{"compound": "Hf₂O₆W", "space_group": "C2/m", "method": "r2SCAN+U+rVV10", "volume per atom [Å^3/atom]": 11.9}
{"compound": "Ho₃Pd₈Sb₄", "space_group": "Fm3̄m", "method": "r²SCAN", "volume per atom [Å^3/atom]": 19.0}